CaMgPBr in R-3m, No. 166 by r2SCAN+rVV10 => shortest Mg–P distance 2.56 Å, shortest Ca–Br distance 2.89 Å
Li2BaSb2 in I4/mmm by r2SCAN+rVV10 => shortest Li–Sb distance 2.82 Å, shortest Ba–Sb distance 3.68 Å